Calculated properties

filled skutterudite Os4LaAs12 by r²SCAN -> volume 18.6 Å3/atom
CdBa2Se2F2 (space group P-4m2), +3.6% shear strain between [100] and [001] by TASK -> absorption edge at α = 10 μm⁻¹ 4.286 eV, reflectance R at λ = 589 nm 11.88 %, refractive index at a wavelength of 589 nm 2.052, absorption index k at 589 nm 0.000, refractive index at a wavelength of 193 nm 2.071, absorption index k at 193 nm 0.961
Al4Co2CuRu (space group I4/mmm) by PBEsol -> elastic constant C33 236.7 GPa, elastic constant C44 131.1 GPa, Poisson's ratio ν_H in the Hill approximation 0.264, speed of sound (longitudinal, polycrystalline) 6.936 km/s, transverse acoustic velocity v_T in polycrystalline form 3.929 km/s, θ_D from elastic constants 565.9 K
ZrTi5 (space group Amm2) by vdW-DF-C09 (remark: doubtful: it includes the strain energy of another functional's geometry) -> ΔH_f 0.04 eV per atom